r²SCAN+U predicts that RbBaPuO4 in I4mm has a magnetic moment per atom of 0.00 μB/atom.
r²SCAN+U gives F4O2PuRb2 in C2/m, monoclinic a magnetic moment per atom of 0.22 μB/atom.
r²SCAN+U predicts that TlCeMo2O8 in P-3m1 has a magnetic moment per atom of 0.08 μB/atom.
r2SCAN gives CoFeV2 in P4/mmm, tetragonal a magnetic moment per atom of 0.31 μB/atom.
r2SCAN gives Fe2MnZn6 in C2/m, monoclinic a magnetic moment per atom of 0.96 μB/atom.
r²SCAN+U gives Cr2MnO8Pb in C2/m, monoclinic a magnetic moment per atom of 0.00 μB/atom.
r²SCAN+rVV10 predicts that AgCl8Li2Os in P-1, triclinic has a magnetic moment per atom of 0.00 μB/atom.
r²SCAN+U gives AsFrNiO4 in R-3, rhombohedral a magnetic moment per atom of 0.00 μB/atom.
r2SCAN predicts that TiCo2Pt in P4/mmm has a magnetic moment per atom of 0.46 μB/atom.
r2SCAN predicts that Fe8MnTa3 in R3m, rhombohedral has a magnetic moment per atom of 1.64 μB/atom.
r2SCAN predicts that ScTi2N in Cmmm has a magnetic moment per atom of 0.00 μB/atom.
r²SCAN+rVV10 gives TlCrTe2 in P-3m1 a magnetic moment per atom of 0.00 μB/atom.